First-principles data

With r2SCAN+rVV10, we obtain for C$_{14}$H$_{10}$O$_{6}$U in No. 12 (remark: without LO-TO splitting) a top optical phonon of 3208 cm-1.
Calculations on Gd$_{3}$Al$_{5}$O$_{12}$ garnet with PBEsol (remark: without LO-TO splitting) yield a top optical phonon of 831 cm-1.
With r2SCAN+rVV10, we obtain for MgSb$_{4}$Te$_{7}$ in No. 164 (remark: without LO-TO splitting) a top optical phonon of 227 cm-1.
Calculations on okayamalite (Ca$_{2}$SiB$_{2}$O$_{7}$) with r2SCAN (remark: without LO-TO splitting) yield a top optical phonon of 1214 cm-1.
With r2SCAN+U, we obtain for MnGdLiO$_{3}$ in No. 63 (remark: has imaginary modes; without LO-TO splitting) a top optical phonon of 612 cm-1.
With r2SCAN, we obtain for MoV$_{2}$O$_{8}$ in No. 12 (remark: has imaginary modes; without LO-TO splitting) a top optical phonon of 969 cm-1.
Calculations on OsYSr$_{2}$O$_{6}$ in No. 14 with r2SCAN (remark: without LO-TO splitting) yield a top optical phonon of 784 cm-1.
With r2SCAN+rVV10, we obtain for PbS2 in Pa-3 (remark: has imaginary modes; without LO-TO splitting) a top optical phonon of 489 cm-1.
Calculations on C$_{9}$H$_{7}$BrCuN$_{3}$O$_{2}$ in No. 2 with r2SCAN+rVV10 (remark: without LO-TO splitting) yield a top optical phonon of 3249 cm-1.
With r2SCAN+rVV10, we obtain for AgLa$_{3}$GeTe$_{7}$ in No. 173 (remark: without LO-TO splitting) a top optical phonon of 245 cm-1.
With r2SCAN+rVV10, we obtain for SiAsS3 in C2/m (remark: has imaginary modes; without LO-TO splitting) a top optical phonon of 582 cm-1.
With r2SCAN, we obtain for ZnTiF$_{6}$ (zinc hexafluorotitanate) in No. 148 (remark: without LO-TO splitting) a top optical phonon of 656 cm-1.
Calculations on HfY$_{2}$O$_{5}$ in No. 63 with r2SCAN (remark: without LO-TO splitting) yield a top optical phonon of 715 cm-1.
Calculations on NiTiTeO6 in No. 163 with r2SCAN+U (remark: without LO-TO splitting) yield a top optical phonon of 725 cm-1.
With r2SCAN, we obtain for Cu$_{3}$O$_{6}$As in No. 36 (remark: without LO-TO splitting) a top optical phonon of 870 cm-1.
With r2SCAN+U+rVV10, we obtain for VF$_{4}$ (vanadium tetrafluoride) in No. 14 (remark: without LO-TO splitting) a top optical phonon of 772 cm-1.